At the PBEsol level, cubic CdAl3N (Pm-3m) (keeping the CdSc3N lattice) (remark: without LO-TO splitting) shows a highest Γ-point phonon frequency of 184 cm⁻¹.

According to PBEsol, Sc4ZrO4 (I4/m) (remark: without LO-TO splitting) has a highest Γ-point phonon frequency of 484 cm⁻¹.

According to r2SCAN, Be3Zn2SeTe4 (R3m) (remark: without LO-TO splitting) has a highest Γ-point phonon frequency of 518 cm⁻¹.

According to r2SCAN, tetragonal Mg5S2Te3 (I-4m2) (applied [110]–[001] shear of +1.8%) (remark: without LO-TO splitting) has a highest Γ-point phonon frequency of 329 cm⁻¹.

According to PBEsol, orthorhombic Zr2TiNb6 (Fmmm) (remark: without LO-TO splitting) has a highest Γ-point phonon frequency of 189 cm⁻¹.

According to PET-MAD-S 1.6+D3(BJ) (machine-learned potential), triclinic GaClBr2 (P1) (remark: without LO-TO splitting) has a highest Γ-point phonon frequency of 282 cm⁻¹.

According to MACE-MPA-0 (machine-learned potential), tetragonal FeAgO4 (I-4) (remark: without LO-TO splitting) has a highest Γ-point phonon frequency of 694 cm⁻¹.

At the PET-OMAD-S (machine-learned potential) level, InAl2P3 (Immm) (on the lattice of GaAl2P3) (remark: without LO-TO splitting) shows a highest Γ-point phonon frequency of 384 cm⁻¹.

At the PET-OMat-S (machine-learned potential) level, trigonal Co2AlGe2 (P-3m1) (ε_biax = +1% in the (0001) plane) (remark: without LO-TO splitting) shows a highest Γ-point phonon frequency of 328 cm⁻¹.

According to r2SCAN, monoclinic Cs2Te5 (C2/m) (keeping the Rb2Te5 lattice) (remark: without LO-TO splitting) has a highest Γ-point phonon frequency of 169 cm⁻¹.

According to EAM (force field), tetragonal Au4Al3 (I4/mmm) (applied [110]–[001] shear of +3.6%) (remark: doubtful: it relaxed to a cell whose proportions differ from the given one's by over 8%; without LO-TO splitting) has a highest Γ-point phonon frequency of 225 cm⁻¹.

At the PBEsol level, SrCa3Ge4 (Cm) (remark: without LO-TO splitting) shows a highest Γ-point phonon frequency of 214 cm⁻¹.

At the r2SCAN level, SrSnZnSb2 (Cmc21) (on the lattice of BaSnZnSb2) (remark: without LO-TO splitting) shows a highest Γ-point phonon frequency of 152 cm⁻¹.

According to PBEsol, YGa4AlAs6 (P3m1) (remark: without LO-TO splitting) has a highest Γ-point phonon frequency of 354 cm⁻¹.

According to PBEsol, BeMg3SeTeS2 (Cm) (+1.6% uniaxial strain along [010], other dimensions held) (remark: without LO-TO splitting) has a highest Γ-point phonon frequency of 490 cm⁻¹.

According to PET-OMat-S (machine-learned potential), monoclinic PtPdCd (C2/m) (keeping the PtPdIn lattice) (remark: without LO-TO splitting) has a highest Γ-point phonon frequency of 177 cm⁻¹.

At the PBEsol level, rhombohedral AcKSe2 (R-3m) (keeping the AcTlSe2 lattice) (remark: without LO-TO splitting) shows a highest Γ-point phonon frequency of 147 cm⁻¹.

At the HSE06+D3(BJ) level, monoclinic Hg3GeSe4 (C2) (remark: without LO-TO splitting) shows a highest Γ-point phonon frequency of 312 cm⁻¹.

At the HSE06 level, HgHf2Ti (P4/mmm) (remark: without LO-TO splitting) shows a highest Γ-point phonon frequency of 229 cm⁻¹.

At the PBEsol level, orthorhombic BaSrCu3O5 (Amm2) (-3% (001) biaxial strain, out-of-plane dimension fixed) (remark: without LO-TO splitting) shows a highest Γ-point phonon frequency of 614 cm⁻¹.

According to PBEsol, SrAg2Al3 (P6/mmm) (remark: without LO-TO splitting) has a highest Γ-point phonon frequency of 352 cm⁻¹.

According to r2SCAN, tetragonal KCoO2 (P4/nmm) (ε_biax = +1% in the (001) plane) (remark: not the ground state; without LO-TO splitting) has a highest Γ-point phonon frequency of 781 cm⁻¹.

At the PBEsol level, rhombohedral Cu3AsSe3S (R3m) (at a pressure of 4 GPa) (remark: without LO-TO splitting) shows a highest Γ-point phonon frequency of 337 cm⁻¹.

At the BLYP level, cubic CaCu4In (F-43m) (uniaxial strain ε = +1.5% along [001]) (remark: without LO-TO splitting) shows a highest Γ-point phonon frequency of 220 cm⁻¹.

According to MACE-MPA-0 (machine-learned potential), tetragonal Ti6In2N (P4/mmm) (remark: without LO-TO splitting) has a highest Γ-point phonon frequency of 340 cm⁻¹.

At the r2SCAN+D3(BJ)-ATM level, rhombohedral NaAl2BiO6 (R3) (keeping the NaTi2BiO6 lattice) (remark: without LO-TO splitting) shows a highest Γ-point phonon frequency of 640 cm⁻¹.

At the SevenNet-0 (machine-learned potential) level, NbW3 (Immm) (at 2 GPa) (remark: without LO-TO splitting) shows a highest Γ-point phonon frequency of 189 cm⁻¹.

According to r2SCAN, tetragonal SrAgO2 (P4/mmm) (uniaxial strain ε = -0.8% along [001]) (remark: without LO-TO splitting) has a highest Γ-point phonon frequency of 559 cm⁻¹.

At the HSE06+D3(BJ) level, rhombohedral Na2PtI6 (R-3) (uniaxial strain ε = -1.5% along [11-20]) (remark: without LO-TO splitting) shows a highest Γ-point phonon frequency of 191 cm⁻¹.

According to HSE06, hexagonal Zr3In3Al2 (P-62m) (remark: without LO-TO splitting) has a highest Γ-point phonon frequency of 299 cm⁻¹.

According to SevenNet-0 (machine-learned potential), A15 Ti3Pt (remark: without LO-TO splitting) has a highest Γ-point phonon frequency of 214 cm⁻¹.

At the PBEsol level, monoclinic SrIn2O4 (C2) (remark: without LO-TO splitting) shows a highest Γ-point phonon frequency of 596 cm⁻¹.